trigonal AlBPSb in #156 was studied in PBEsol, where its compression modulus equals 91 GPa.